Simulation summary

crystal; symmetry; case; theory; calculated lowest direct band-gap energy E_dir [eV]
Sr₂TaNbF₁₄; Pm, #6; (001) in-plane biaxial strain of +0.75%; HSE06 hybrid DFT; 6.988
Mg2SnSiN4; I-42m; -; HSE06 hybrid DFT; 3.181
Al₃AsSb₂; I-4m2, #119; -1.5% [001] uniaxial strain; r2SCAN+rVV10; 1.285
beta-oxalic acid; -; -; TASK; 4.257